With transition-state theory on r²SCAN+rVV10, we obtain for the reaction HfCl4 → HfCl3* + Cl* at a full inhibitor layer of methanesulfonic acid (bound by MeSO3H → CH3SO3* + ½ H2; 5.7 per nm²) on clean Ru(0001) surface (10 Pa gas pressure, 1.57 nm² cell) (remark: not checked against measurements; a product has no bond to the surface, and might desorb; from a constrained structure, not a true saddle; includes a rearrangement of the surface; the inhibitors move aside, over an unknown barrier; the product can fall back, so it assumes a further step that takes 1 s; the top may be a constrained point on the way into the layer; with estimated vibrations) a log10(net TOF / s⁻¹) at 150 °C, without competing reactions of -10.5, a log10(net TOF / s⁻¹) at 250 °C, without competing reactions of -8.5 and a log10(net TOF / s⁻¹) at 350 °C, without competing reactions of -8.1. With ωB97X-D3(BJ), we obtain for gaseous AsH2(iPr)⁺ (doublet, cation of: isopropylarsine) an As Hirshfeld charge of 0.54 e, a Hirshfeld partial charge of each terminal H ligand at the As center of 0.07 e, a Hirshfeld charge q(iPr) of 0.31 e, a Hirshfeld ρs(As) of 0.77, a Hirshfeld ρs per terminal H at the central As of 0.04 and a Hirshfeld spin population on the isopropyl ligand of 0.15. With CCSD(T)//ωB97X-D3(BJ), we obtain for the gas-phase insertion reaction of SiF₂ with InCl₃ giving In(SiClF₂)Cl₂ a molar reaction enthalpy ΔrH at T = 298 K of -153.0 kJ/mol. Calculations on Sn at the Σ9 (221)[1-10] symmetric tilt grain boundary in fcc Au (one solute atom per 0.77 nm²) with r²SCAN (remark: not checked against measurements) yield a free surface segregation energy E_seg (bulk Au substitutional reference, most stable site on either fracture surface, exothermic negative) of -1.00 eV. Calculations on an O atom (bonded to 2 In, 1 Ga and 1 Zn; to 1 In, 1 Ga and 1 Zn without the defect; 3.79 Å from the defect) at an O vacancy (charge +2; the missing O was bonded to 1 In, 1 Ga and 1 Zn; nearest metals Zn at 2.2 Å, Ga at 3.0 Å, Zn at 3.4 Å, In at 3.4 Å and Zn at 3.4 Å) in InGaZnO₄ in a low-density amorphous state at 5.24 g/cm³ with HSE06 on r²SCAN geometries (remark: such values missed their lab check; a learned potential made the glass; the structure isn't a minimum in HSE06; includes a lasting rearrangement of the glass) yield a ¹⁷O C_Q of 3.32 MHz. Calculations on an O atom (bonded to 4 Zn at 1.94 to 2.03 Å) in amorphous Ga-Zn oxide (Ga:Zn = 1:5) (defect-free, quenched sample 1) with r²SCAN (remark: such values missed their lab check; a learned potential made the glass) yield a ¹⁷O C_Q of -2.06 MHz and an electric field gradient asymmetry parameter of 0.21. Calculations on the fluorine–nickel neutral-atom pair in isolation (spin-polarized (unrestricted), lowest state found) with scalar-relativistic r²SCAN yield a net number of unpaired electrons at 0.9 Å of 1, a net number of unpaired electrons at 1 Å of 1, a net number of unpaired electrons at 1.1 Å of 1, a net number of unpaired electrons at 1.2 Å of 1, a net number of unpaired electrons at 1.3 Å of 1 and a net number of unpaired electrons at 1.4 Å of 1. With HSE06+D3(BJ)//r²SCAN+rVV10, we obtain for a single Cu adatom on monolayer h-BN (prior to any reaction with the substrate) (remark: the same calculation in r2SCAN+rVV10 missed its lab check) an E_bind vs. free atom (> 0 if bound) of 0.24 eV. Calculations on *BBB → *B2 + *B on Al₃Ta(110) (Al-terminated) with harmonic transition-state theory on RPBE//rev-vdW-DF2 yield a base-10 logarithm of the forward reaction rate constant in s⁻¹ at 200 °C of -4.6, a base-10 logarithm of the forward reaction rate constant in s⁻¹ at 300 °C of -1.5, a base-10 logarithm of the forward reaction rate constant in s⁻¹ at 400 °C of 0.7 and a log₁₀(k_−1/s⁻¹), reverse step, per site with θ = 1 for each reacting adsorbate, T = 300 °C of 6.7. With r²SCAN+rVV10, we obtain for the band of the torsion of OH bonded to Hf (one mode per cell) at the reacting site before the step Hf-O-H* + ZrCl4 → Hf-O-ZrCl3* + HCl (earlier: HfCl4 binds at O-H and loses Cl as HCl, then H2O replaces the grafted group's Cl with OH, releasing HCl (three times)) on (101) surface of α-cristobalite SiO₂ with 4.9 Q³ silanols/nm² (1.6 nm² supercell) (remark: less sure, as it couples to atoms that were held) a weight of the assigned motion in the band of 79 %. Calculations on the gas-phase dissociative electron attachment e⁻ + SeH(NMe2) → SeH + NMe2⁻ with PBE0-D3(BJ)//ωB97X-D3(BJ) (remark: not checked against measurements) yield a reaction threshold energy from thermochemistry at 0 K of 1.55 eV. With r²SCAN+rVV10, we obtain for Pt(MeCp)Me3 adsorbed on Ge(100)-(2×1), with one H on each dimer atom (non-dissociative adsorption, θ = 0.78 nm⁻²) a minimum non-bonding separation of adsorbate Pt from surface H of 3.04 Å, a largest-magnitude change in Pt-C bond length on adsorption (signed) of 0.017 Å and a maximum adsorption-induced C–C bond length change of 0.015 Å. With PBE0-D3(BJ)//ωB97X-D3(BJ), we obtain for the gas-phase dissociative electron attachment e⁻ + ScCp3 → ScCp2 + Cp⁻ (remark: not checked against measurements) a reaction threshold energy from thermochemistry at 0 K of 1.17 eV. With ωB97X-D3(BJ), we obtain for gaseous MoO2FCl⁺ (doublet, cation of: chlorofluorodioxomolybdenum) a Mo Hirshfeld charge of 1.17 e, a minimum Hirshfeld charge on a single O atom of -0.11 e, a highest net charge on an individual oxygen atom from Hirshfeld population analysis of -0.03 e, a F Hirshfeld charge of -0.12 e, a Cl Hirshfeld charge of 0.08 e and a Hirshfeld ρs(Mo) of -0.13. With scalar-relativistic r²SCAN, we obtain for the helium–arsenic neutral-atom pair in isolation (spin-polarized (unrestricted), lowest state found) a net number of unpaired electrons at 0.3 Å of 1, a net number of unpaired electrons at 0.35 Å of 1, a net number of unpaired electrons at 0.4 Å of 1, a net number of unpaired electrons at 0.45 Å of 1, a net number of unpaired electrons at 0.5 Å of 1 and a net number of unpaired electrons at 0.6 Å of 1. With ωB97M-V/SMD//B3LYP-D4, we obtain for the aqueous cleavage of the Si-C bond of Si(OH)3-CH2CH2SiH3 (a cluster model of SiC or SiCO) by acid hydrolysis with H3O⁺ (3 further explicit waters, etchant at 1 mol/L, an alternative to the lowest path found, direct path with no adduct) (remark: this method missed its lab check; probably too high, as the hydronium must stay beside the bond) a Gibbs free energy of activation ΔG‡ at 25 °C for the greatest climb from the reactants or any previously reached minimum of 210.9 kJ/mol.